Computed values

crystal & space group & case & theory & Bader charge of Y (ground state) [e] & change in the Bader charge of Y (from the perfect crystal) [e] \\
\hline
cubic Y2O3 & Ia-3 & interstitial O next to interstitial O, charge -2, atom: Y with 7 O at 2.16 to 2.48 Å, 2.2 Å from the defect & r²SCAN & 2.20 & 0.00 \\